First-principles data

compound	space group	case	theory	remark	CBM depth below vacuum (semi-local functional) [eV]	semilocal IP [eV]
Ca2Ni3O8	C2/m	(100) surface	r2SCAN+U+rVV10	about 3.5 eV more on a face of like energy; a learned potential puts a cut that couldn't be used 0.40 J/m² lower	1.90	3.04
CuIn2AsTe2	I-4m2	(001) face	r2SCAN+rVV10	-	4.62	4.74
Zn2SnGeP4	I-4	(110) face	r2SCAN+rVV10	about 0.4 eV less on a face of like energy	4.04	5.43
Ag2CdGeTe4	I-4	(102) face	r2SCAN+rVV10	-	4.65	5.14